Within r²SCAN, CsRbHfCl6 (F-43m) is found to have a highest zone-centre vibration of the computed cell of 329.0 cm⁻¹ and an energy of mixing from Rb2HfCl6 and Cs2HfCl6 in the R-3 structure of 2.327 meV/atom. Within r²SCAN, Mg4CdZnO6 (Pm) is found to have a highest zone-centre vibration of the computed cell of 691.7 cm⁻¹ and an energy of mixing from Mg5ZnO6 and Cd5ZnO6 in the P-4m2 structure of 12.08 meV/atom. Within PET-MAD-S 1.6 (machine-learned potential), Zr2AgIn (Cmmm) is found to have a highest zone-centre vibration of the computed cell of 183.1 cm⁻¹. Within PBEsol, RbSnInBr4Cl2 (C2) is found to have a highest zone-centre vibration of the computed cell of 230.0 cm⁻¹.